Simulation summary

| Crystal | Space group | Theory | Remark | Hill-averaged shear modulus GH [GPa] | Isotropic Young's modulus in the Voigt–Reuss–Hill (VRH) scheme [GPa] | Poisson's ratio (Voigt–Reuss–Hill average) | Hardness (Vickers, empirical estimate) [GPa] | Longitudinal wave velocity of the polycrystalline aggregate [km s⁻¹] | Transverse wave speed cT in a polycrystalline solid [km s⁻¹] |
|---|---|---|---|---|---|---|---|---|---|
| Sn2GeSi5 | Cm | PBE | doubtful | 39.73 | 98.70 | 0.242 | 6.000 | 5.524 | 3.222 |